{"compound": "zinc blende GeSi", "system": "Ce substituting for Ge", "method": "DD-RSH-CAM", "remark": "a charge may not be stable; not converged with the cell's size; less sure for a partly filled d or f shell; not checked against measurements", "ε(0/+) − Ev [eV]": 0.32, "Ec − ε(0/+) [eV]": 0.69, "ε(-/0) − Ev [eV]": 0.36, "Ec − ε(-/0) [eV]": 0.64}
{"compound": "β-trisilicon tetranitride", "system": "interstitial Fe atom (Fe(i)), most stable geometry for each charge state", "method": "DD-r2SCAN", "remark": "not checked against measurements", "ε(+/2+) − Ev [eV]": 2.09, "dε(+2/+1)/dP, referenced to the VBM [meV/GPa]": -2, "pressure coefficient of the energy separation from the (+2/+1) level up to the CBM [meV/GPa]": 17}